Simulation summary

formula & space group & observed & method & enthalpy of formation [eV atom⁻¹] \\
\hline
rhombohedral graphite (C) & - & C (diamond, Fd-3m): formation enthalpy = 1.895 kJ/mol (298 K) & r2SCAN+rVV10 & 0.0 \\
ordered GeSe$_{0.2}$S$_{0.8}$ & C2/m & - & DFT (r2SCAN) & -0.1 \\
keatite (SiO2) & P43212 & SiO2 (alpha, P3121): formation enthalpy = -910.94 kJ/mol (298 K) & DFT (r2SCAN) & -3.0 \\
BaSr2CoO5 & I4/mcm & - & r2SCAN+U & -2.5 \\
Ho$_3$Tl$_5$ & Cmcm & - & DFT (r2SCAN) & -0.4 \\
LaYCu$_2$O$_4$ & P$\bar{3}$m1 & - & DFT (r2SCAN) & -2.5 \\
CaV$_2$O$_4$ & C222$_1$ & - & r2SCAN+U & -2.8 \\
RbUO$_3$Cl & P2$_1$/m & - & DFT (r2SCAN) & -2.9 \\
Ca2SnO4 & Imma & - & DFT (r2SCAN) & -2.7 \\
K2NiF4-type K$_2$MgF$_4$ & - & - & DFT (r2SCAN) & -3.4 \\
AgSc(SO$_4$)$_2$ & C2/m & - & DFT (r2SCAN) & -1.9 \\
ordered Mg$_{0.5}$Hg$_{0.5}$Se & Pmn2$_1$ & - & r2SCAN+rVV10 & -0.8 \\
K$_2$CuBr$_3$ & Pnma & - & r2SCAN+rVV10 & -1.4 \\
Cs$_5$Nb$_2$S$_4$Cl$_9$ & Immm & - & r2SCAN+rVV10 & -1.8 \\
Ag$_2$CdSnTe$_3$S & Cm & - & r2SCAN+rVV10 & -0.3 \\
ZnGeAsP & Cc & - & DFT (r2SCAN) & -0.3 \\
HfZrGe2O8 & I-4m2 & - & DFT (r2SCAN) & -2.8 \\
gamma-MnP$_4$ & - & - & DFT (r2SCAN) & -0.3 \\
Ag$_2$ZnSnTe$_3$S & Cm & - & r2SCAN+rVV10 & -0.3 \\
wurtzite BAs & P63mc & - & DFT (r2SCAN) & -0.1 \\
Al$_3$O$_3$N & R$\bar{3}$m & - & DFT (r2SCAN) & -2.8 \\
HfSe$_2$ & R$\bar{3}$m & - & r2SCAN+rVV10 & -1.5 \\
Ba$_2$Mn$_2$O$_5$ & Pbam & - & r2SCAN+U & -2.5 \\
Zr$_3$AlN & Cmcm & - & DFT (r2SCAN) & -1.1 \\
AgPdCrO$_4$ & Imma & - & r2SCAN+U & -1.2 \\
NaNpF$_4$ & I4$_1$/amd & - & DFT (r2SCAN) & -3.8 \\
Nd2Pt2O7 & Fd-3m & - & DFT (r2SCAN) & -2.1 \\
Mg$_2$VF$_6$ & P4$_2$/mnm & - & r2SCAN+U & -3.6 \\
pyrochlore Dy$_2$Tc$_2$O$_7$ & - & - & DFT (r2SCAN) & -2.8 \\
SrTi$_2$O$_5$ & Cmcm & - & DFT (r2SCAN) & -3.3 \\
BaCeO$_3$ & Imma & BaCeO3 (Pnma): formation enthalpy = -1686.5 kJ/mol (298.15 K, calorimetry) & DFT (r2SCAN) & -3.4 \\
Cd4BeS5 & I-4 & - & DFT (r2SCAN) & -0.9 \\